First-principles data

Calculations on Nb on Si's site in 3C-SiC (F-43m) (charge +1, no free-carrier scattering, 1e20 defects/cm³) with HSE06 (partly with r²SCAN force constants) + T-matrix and Boltzmann transport (remark: the same calculation in r2SCAN missed its lab check on dopants that give free carriers; may not be converged in the phonon mesh; from a small supercell, whose images affect the defect strongly) yield a LTC at 300 K with the defect modelled solely by its mass difference ΔM of 241 W/m-K. With r²SCAN + Kubo-Greenwood on PBEsol geometries, we obtain for randomly placed Al vacancies in CuAl (C2/m) (6.0 per 100 lattice sites, or 12% of the Al sites, atoms at rest, averaged over directions) (remark: not checked against measurements) a residual (zero-temperature) resistivity of 42.7 uOhm cm and a residual electrical resistivity normalized by defect concentration of 7.1 μΩ cm per % of sites. Calculations on the C_O substitution in the TiN(001)/amorphous Ta2O5/TiN(001) sandwich containing 5.2 extra O per nm² (outermost electrode layer at interface 1, site coordinated by 1 Ta + 1 Ti, 8.6×10¹³ cm⁻²) with r2SCAN (remark: one site in one model; the defect moves or rebonds away from this site) yield a nearest-neighbour distance of the C atom (C–N) of 1.39 angstrom and a Bader charge on C of -0.84 e. With transition-state theory on r²SCAN+rVV10, we obtain for the reaction O-Si(nPr)Cl2* + H2O + H2O → O-Si(nPr)Cl(OH)* + HCl + H2O (co-reactant's ligand exchange; following O-H* + Si(nPr)Cl3 → O-Si(nPr)Cl2* + HCl; the grafted Si is bonded to one O of the surface) on α-cristobalite SiO2(101) with 4.9 single Si-OH groups per nm² (surface cell area 1.63 nm²) (remark: this method missed its lab check on barriers; a higher saddle may lie on the way; a lower path may exist) a log10 of the rate constant in s⁻¹ from the adsorbed state at 100 °C of 1.2, a log10 of the rate constant in s⁻¹ from the adsorbed state at 200 °C of 3.9, a log10 of the rate constant in s⁻¹ from the adsorbed state at 300 °C of 5.6 and a log10 of the rate constant in s⁻¹ from the adsorbed state at 400 °C of 6.8. With transition-state theory on ωB97M-V//r²SCAN+rVV10, we obtain for HfCl4 adsorbed on a full inhibitor layer of dichlorodimethylsilane (bound by SiMe2Cl2 + H* → SiC2H6Cl* + HCl; 2.6 per nm²) on NH2/NH-terminated amorphous Si3N4 (4.3 NH2/nm², 4.3 NH/nm²) (1.16 nm² surface unit cell) (remark: not checked against measurements; one patch of a glass that a learned potential made; the slab has a lower form; with estimated vibrations) an Arrhenius parameter Ea of molecular desorption at 250 °C of 0.80 eV, a log10(k_des/s⁻¹) for molecular desorption at 150 °C of 10.0, a log10(k_des/s⁻¹) for molecular desorption at 250 °C of 11.8 and a log10(k_des/s⁻¹) for molecular desorption at 350 °C of 13.1. With HSE06//r²SCAN+rVV10, we obtain for fluorinated monoclinic ZrO2(001) at 7.5 bridging F per square nanometre, following adsorption of 1.9 HF per square nanometre (surface unit cell of 1.07 nm²) a vacuum level offset between the modified and unmodified surfaces (modified minus unmodified), referenced to the bulk-like region of the slab of 0.27 eV. With rev-vdW-DF2, we obtain for the reaction Al(CH3CH(CH2)CH3)* → Al* + CH3CH(CH2)CH3* on Al-terminated θ-CuAl2(001) (remark: this method missed its lab check; the saddle has no imaginary mode on a rigid slab) an activation energy (Ea) relative to the adsorbed reactant state of 0.36 eV. Calculations on a pair of neutral N and Cd atoms in vacuum (state: lowest found, energy reference: free atoms) with scalar-relativistic MP2 (remark: not checked against measurements) yield an energy relative to the separated atoms at R = 1 Å of 51.17 eV, an energy relative to the separated atoms at R = 1.1 Å of 32.58 eV, an energy relative to the separated atoms at R = 1.2 Å of 20.69 eV, an energy relative to the separated atoms at R = 1.3 Å of 13.45 eV, an energy relative to the separated atoms at R = 1.4 Å of 8.047 eV and an energy relative to the separated atoms at R = 1.5 Å of 4.897 eV. With r²SCAN-D4//ωB97X-D3(BJ), we obtain for the gas-phase dissociation SiMe3(OtBu) → SiMe2(OtBu) + CH3 (remark: not checked against measurements) a bond strength (BDE, 0 K) of 3.62 eV. Calculations on the reaction Nb(N(CH3)2)2* → Nb(CH3NCH2)(N(CH3)2)* + H* on Si-terminated NbSi2(10-12) with r²SCAN+rVV10//rev-vdW-DF2 (remark: this method puts whole depositions too far uphill) yield a reaction energy relative to isolated adsorbed species, without coadsorbate interactions of -0.18 eV. Calculations on a Ga vacancy with added 2 H near the interface of amorphous Al2O3 on amorphous InGa3Zn2O8 (2.2 Å into the amorphous InGa3Zn2O8 from interface 1) with HSE06 (remark: one site in one model; includes a wider rearrangement of the stack; this method missed its lab check) yield a (+2/+1) charge transition level above the a-InGa3Zn2O8 VBM of 1.36 eV and a (+1/-1) charge transition level above the a-InGa3Zn2O8 VBM of 1.39 eV. With HSE06 on r²SCAN geometries, we obtain for an In atom (bonded to 5 O at 2.06 to 2.35 Å) in amorphous In-Ga-Zn-O (In:Ga:Zn = 2:1:1) (defect-free, melt-quenched sample 4) (remark: such values missed their lab check, which had only other elements; a learned potential made the glass) a quadrupole coupling constant C_Q of ¹¹⁵In of -302 MHz.